Simulation summary

Formula, Space group, Case, Theory, dNN(F) in the bulk [angstrom], "Lowdin charge of F, bulk [e]"
gold, Fm-3m, "F interstitial at the 60° 1/2⟨110⟩ dislocation, Burgers vector b = 1/2⟨110⟩, ξ = ⟨110⟩, glide on (111), linear defect density of 1 per 8.7 Å", DFT-PBEsol, 2.20, -0.61